DFT results

With HSE06 hybrid DFT, we obtain for neutral H_i in La6CO5 (C2/m, monoclinic) (36-atom cell, μi = μi(pure element)) (remark: doubtful: it includes the strain energy of another functional's geometry) a formation energy of -0.16 eV.

With HSE06 hybrid DFT, we obtain for a neutral Al vacancy (site 2 of 3) in Sr2Pt3NiAl4 (P-4m2) (30-atom cell, from the pure elements) (remark: doubtful: it includes the strain energy of another functional's geometry) a formation energy of 2.12 eV.

With r2SCAN meta-GGA, we obtain for neutral Cu_Sn (site 1 of 3) in Ca2AgCu3Sn4 intermetallic (P-4m2, tetragonal) (30-atom cell, μi = μi(pure element)) (remark: doubtful) a formation energy of 0.65 eV.

Calculations on neutral V_O (5-fold site) in MgSnO2 (magnesium tin oxide) (Aem2, orthorhombic) (32-atom cell, μi = μi(pure element)) with DFT-LDA (remark: doubtful: it includes the strain energy of another functional's geometry) yield a formation energy of 6.04 eV.

Calculations on neutral V_Pt (site 2 of 4) in Pt4SSe2Te5 (P3m1, trigonal) (36-atom cell, μi = μi(pure element)) with r2SCAN meta-GGA (remark: doubtful: it includes the strain energy of another functional's geometry) yield a formation energy of 1.85 eV.

With DFT (PBEsol), we obtain for neutral V_Au in ZrAuInSn intermetallic (Pmmm, orthorhombic) (32-atom cell, μi = μi(pure element)) a formation energy of 1.06 eV.

With HSE06 hybrid DFT, we obtain for neutral V_Mg (site 2 of 3) in Mg9LaY2 intermetallic (C2/m, monoclinic) (36-atom cell, μi = μi(pure element)) (remark: doubtful: it includes the strain energy of another functional's geometry) a formation energy of 0.92 eV.

Calculations on neutral V_N (site 1 of 2) in Hf8C2N3 (C2/m, monoclinic) (26-atom cell, μi = μi(pure element)) with r2SCAN+SOC (remark: doubtful: it includes the strain energy of another functional's geometry) yield a formation energy of 3.51 eV.

Calculations on a neutral O vacancy (next to 1 Al and 3 Mg) in MgLuAlO4 (R3m) (28-atom cell, from the pure elements) with r2SCAN meta-GGA yield a formation energy of 6.89 eV.

Calculations on neutral Sc_Pd (12-fold site) in ScPd5S (scandium palladium sulfide) (P4/mmm, tetragonal) (28-atom cell, μi = μi(pure element)) with MACE-MPA-0 (machine-learned potential) yield a formation energy of 0.37 eV.

Calculations on neutral V_Nb (next to 4 As and 2 P) in ordered NbAs0.5P0.5 (Pc, monoclinic) (32-atom cell, μi = μi(pure element)) with r2SCAN meta-GGA yield a formation energy of 3.98 eV.

With r2SCAN meta-GGA, we obtain for a neutral In vacancy (site 3 of 4) in In2AlPAs2 (P3m1) (48-atom cell, from the pure elements) (remark: doubtful) a formation energy of 3.55 eV.

With SevenNet-l3i5 (machine-learned potential), we obtain for neutral V_Hg (site 1 of 2) in Cd2HgTe3 (cadmium mercury telluride) (P3m1, trigonal) (36-atom cell, μi = μi(pure element)) a formation energy of 0.81 eV.

With DFT (PBEsol), we obtain for a neutral In vacancy (6-fold site) in In5GaS8 (I-4) (28-atom cell, from the pure elements) a formation energy of -0.04 eV.

Calculations on neutral V_Ni (site 1 of 2) in Ni2AgCuAl6 intermetallic (P3m1, trigonal) (40-atom cell, μi = μi(pure element)) with HSE06 hybrid DFT (remark: doubtful: it includes the strain energy of another functional's geometry) yield a formation energy of 2.12 eV.

Calculations on neutral V_As (site 1 of 6) in Al6GaAs6Sb (R3m, rhombohedral) (42-atom cell, μi = μi(pure element)) with r2SCAN meta-GGA (remark: doubtful) yield a formation energy of 3.61 eV.